DFT results

Formula; Space group; Functional; Result
Eu2Co2O2SeS; P3m1; r2SCAN meta-GGA; "field gradient Vzz (Se) -0.59 ×10²¹ V/m²; field gradient's asymmetry (Se) 0.00; field gradient Vzz (S) -2.71 ×10²¹ V/m²; field gradient's asymmetry (S) 0.00; quadrupole coupling size (S) 4.55 MHz; highest NQR line (S) 2.27 MHz"
rhombohedral PtTi3S8; R-3m; r²SCAN+rVV10; cohesive energy with spin-orbit coupling 4.91 eV/atom
tetragonal Ba2Ca2Bi2S; I4/mmm; r²SCAN+rVV10; "mean Bader charge (Ba) 1.32 e; mean Bader charge (Ca) 1.41 e; mean Bader charge (Bi) -1.95 e; mean Bader charge (S) -1.55 e"
monoclinic Ca2Bi2O5; P21/c; r2SCAN meta-GGA; mean electron mass 1.00 m_e